Calculated properties

We ran r²SCAN on the (11-20) surface of SrAg2Te2 in P-3m1 (11.6 Å film) and found that its E_surf is 0.39 J m⁻².
When a vanadium dopant on a silicon site (next to 1 C) in Si5CGe4 in I-4, no. 82 (1 out of 15) is calculated with LDA, the net spin magnetisation per cell is 1 μ_B and the largest local spin magnetic moment μ_spin is 0.855 μ_B.
When Sc4CoNi3 in P4/mmm, no. 123 is calculated with WC, the density of electronic states g(E) within roughly 0.2 eV on either side of the Fermi level is 0.643 states/eV per atom, the spin polarization near the Fermi level is 2.47 % and the largest local spin magnetic moment μ_spin is 0.409 μ_B.
We ran r2SCAN+D3(BJ) on Hf2ZrTaS8 in C2/m, no. 12 and found that its density of electronic states g(E) within roughly 0.4 eV on either side of the Fermi level is 0.305 states/eV per atom.
When Pd2PtCu2 in Pm, no. 6 is calculated with HISS, the mean atomic volume is 13.9 Å3/atom.
We ran r²SCAN on Na2TlNbO4(100) in I-42m, no. 121 (11.8 Å thick film) and found that its IP is 6.43 eV.
We ran MS-B86bl on Ca4Pt3 in R-3m, no. 166 and found that its computed bandgap energy is 0.00 eV.
We ran r²SCAN on ordered Ga0.75Al0.25As0.75Sb0.25(11-20) in R3m, no. 160 (10.2 Å thick film) and found that its IP is 5.07 eV.
We ran GGA-PBEsol on V8AlGe2 in C2/m, no. 12 and found that its a-axis length is 12.38 Å, its b is 4.219 Å, its c-axis length is 6.437 Å, its ρ_calc is 6.569 g/cm^3, its average nearest-neighbor distance is 2.477 Å and its conventional unit-cell parameter β is 119.4 deg.
We ran HSE on the (110) surface of Ti5Ru4Ga in P4/mmm (4.3 Å film) and found that its computed bandgap energy is 0.00 eV.
When a neutral niobium vacancy (V_{Nb}) (6-fold site) in a sheet of Nb2CSSe (35-atom host supercell) is calculated with HSE (remark: doubtful), the workfunction is 5.39 eV.
We ran BEEF-vdW on a germanium dopant on an indium site (Ge_{In}) (14-fold site) in LaY2In3 in P4/mmm, no. 123 (1 out of 12) and found that its density of electronic states g(E) within roughly 0.4 eV on either side of the Fermi level is 0.740 states/eV per atom.
When Ir2Rh(100) in I4/mmm, no. 139 (6.7 Å thick film) is calculated with EV93, the workfunction is 4.06 eV.
When NaAuCo2O4 in C2/m, no. 12 is calculated with PET-OMAD-S (machine-learned potential), the mean atomic volume is 10.8 Å3/atom.
We ran GGA-PBEsol on a (101) film of CaLa2O2 (~12 Å thick, indexed on the ordered crystal's axes, outermost La replaced by Pr) and found that its average nearest-neighbor distance is 2.573 Å, its thickness d from the bottommost to the topmost atom is 10.22 Å and its distance from a substituted site to the nearest host atom in the film is 2.201 Å.
When VWGeSi3(010) in Amm2, no. 38 (4.5 Å thick film) is calculated with GGA-PBEsol, the workfunction is 4.56 eV.
When a chlorine dopant on a fluorine site (Cl_{F}) (2-fold site) in a sheet of PtOF2 (1 out of 16) is calculated with SOGGA, the computed largest energy gap near the Fermi level is 0.506 eV and the computed E_gap (HOMO-LUMO) is 0.506 eV.
When Sc2N in I4_1/amd, no. 141 is calculated with r²SCAN, the mean atomic volume is 16.1 Å3/atom.
We ran LDA on a mercury dopant on a gallium site (Hg_{Ga}) in Mg5GaSn in P4/mmm, no. 123 (1 out of 8) (remark: doubtful: it includes the strain energy of another functional's geometry) and found that its energy of substitution is -0.57 eV.
We ran r²SCAN on SrHgPb in P6_3mc, no. 186 (remark: doubtful) and found that its density of electronic states g(E) within roughly 0.2 eV on either side of the Fermi level is 0.206 states/eV per atom.
When the (11-20) surface of RbKZn2P2 in P-3m1 (8.1 Å film) is calculated with r²SCAN, the IP is 3.72 eV.
We ran PET-OMAD-S (machine-learned potential) on RbCdBiBr2Cl4 in C2 and found that its mean atomic volume is 34.3 Å3/atom.
When a neutral hafnium vacancy (V_{Hf}) in HfPtCuIn in F-43m, no. 216 (pure-element reservoirs, 32-atom supercell) is calculated with r²SCAN (remark: doubtful), the E_form is 1.28 eV.
We ran N12-SX on ilmenite nickel titanate and found that its computed bandgap energy is 3.58 eV.